- Ir2B (iridium boride) (P42/mnm, No. 136): r2SCAN density 17.52 g/cm³, energy above competing phases 337 meV/atom, cohesive energy 6.68 eV/atom, states at Fermi level 0.80 per eV per atom
- GaAsHBr (Pmn21): r²SCAN+rVV10 density 4.13 g/cm³, cohesive energy 2.91 eV/atom
- WRe4Al4 (I4/mmm): r2SCAN density 13.29 g/cm³, energy above competing phases 3 meV/atom, cohesive energy 6.16 eV/atom, states at Fermi level 0.26 per eV per atom
- BaYb3O4 (barium ytterbium oxide) (R-3m, No. 166): r2SCAN density 9.83 g/cm³, energy above competing phases 40 meV/atom, cohesive energy 5.47 eV/atom, states at Fermi level 0.79 per eV per atom